## Zn3HgS4 (space group P-43m)
PET-OMat-S (machine-learned potential) results
mixing enthalpy with respect to F-43m ZnS and F-43m HgS: 17.48 meV atom⁻¹